| formula | functional | result |
|---|---|---|
| O/Co/Ni/Co(0001) at -2.5% strain | the mean of r2SCAN and BEEF-vdW | O adsorption energy at 1/4 ML coverage -2.54 eV; differential adsorption energy of oxygen on going from 1/4 to 1/2 monolayer -1.46 eV; differential O chemisorption energy (1/2 → 1 ML) -0.61 eV; surface–subsurface layer swap energy with adsorbed O 0.14 eV atom⁻¹ |
| O on Nb(110) under -2% strain | the mean of r2SCAN and BEEF-vdW | O adsorption energy at 1/4 ML coverage -4.65 eV; differential adsorption energy of oxygen on going from 1/4 to 1/2 monolayer -4.45 eV; adsorbate-induced work function change at 1/4 ML -0.02 eV; O–surface stretching frequency at 1/4 ML 473 1/cm; surface–subsurface layer swap energy with adsorbed O 0.00 eV atom⁻¹ |
| O on Re(0001) under +3% strain | RPA (VASP, free layers: 2, k points: 12, layers: 4) | O adsorption energy at 1/4 ML coverage -3.81 eV |
| oxygen on a monolayer of Pd on Rh(111) at +2% strain | r2SCAN (our DFT code, free layers: 2, k points: 12, layers: 4) | O adsorption energy at 1/4 ML coverage -1.21 eV |
| O adsorbed on monolayer Pt on Pd(111) under +4% strain | r2SCAN (VASP, free layers: 2, k points: 12, layers: 4) | O adsorption energy at 1/4 ML coverage -1.66 eV; differential adsorption energy of oxygen on going from 1/4 to 1/2 monolayer -1.05 eV; differential O chemisorption energy (1/2 → 1 ML) 0.03 eV |
| O adlayer on a monolayer Mo film atop Rh on Ir(111) under an imposed strain of +0.8% | r2SCAN (VASP, four layers) | O adsorption energy at 1/4 ML coverage -4.45 eV; adsorbate-induced work function change at 1/4 ML -0.23 eV |
| O adsorbed on monolayer Tc on Pt(111) under +4% strain | HSE06 (our DFT code, free layers: 2, k points: 12, layers: 4) | O adsorption energy at 1/4 ML coverage -4.25 eV; differential adsorption energy of oxygen on going from 1/4 to 1/2 monolayer -3.48 eV; adsorbate-induced work function change at 1/4 ML -0.10 eV |
| O adsorbed on monolayer Al on Mo(110) under -2.8% strain | PET-MAD (a learned potential) | O adsorption energy at 1/4 ML coverage -5.34 eV; differential adsorption energy of oxygen on going from 1/4 to 1/2 monolayer -5.07 eV; differential O chemisorption energy (1/2 → 1 ML) -5.98 eV; O–surface stretching frequency at 1/4 ML 384 1/cm |